Calculated properties

Q: What does r2SCAN give for the w-boron nitride (10-10) surface [P63mc, no. 186] (film 8.8 angstroms in thickness) (remark: doubtful: it includes the strain energy of another functional's geometry)?
A: The surface formation energy is 2.12 J/m2.

Q: What does WC give for the PdTiSi (110) surface [F-43m, no. 216] (film 8.2 angstroms in thickness) (remark: doubtful: it includes the strain energy of another functional's geometry)?
A: The surface formation energy is 2.30 J/m2.